Calculated properties

RhCuSe2 in No. 166 by r²SCAN shifted to the HSE06 gap => long-wavelength refractive index 3.37, ion-clamped dielectric constant 11.3, index of refraction n for 589 nm light 4.43, optical anisotropy Δn in the long-wavelength limit 0.056, optical birefringence at 589 nm 0.092, direct absorption onset at α = 1 μm⁻¹ 1.86 eV
pyrochlore Hf2Am2O7 by r²SCAN shifted to the HSE06 gap => long-wavelength refractive index 2.07, ion-clamped dielectric constant 4.30, index of refraction n for 589 nm light 2.14, constringence 17, direct absorption onset at α = 1 μm⁻¹ 3.14 eV, calculated absorption onset energy minus bandgap 0.16 eV